{"compound": "Ir(111) surface with a 1/4 ML (2×2) oxygen overlayer in fcc hollow sites", "system": "surface Ir atom (bonded to 9 Ir, and to O of the adsorbate; 1.2 Å below the adsorbate-free surface's top heavy atom) beside intact adsorbed iPrOH, surface concentration Γ = 0.98 nm⁻²", "method": "r²SCAN on r²SCAN+rVV10 geometries", "Bader charge of Ir (ground state) [e]": 0.14, "Bader charge of Ir (with the core hole, counting its charge) [e]": -0.03}